Calculated properties

formula; space group; functional; calculated lowest direct bandgap including spin-orbit interaction [eV]
K2Au2ThSe4; C2/m; r2SCAN+rVV10; 0.66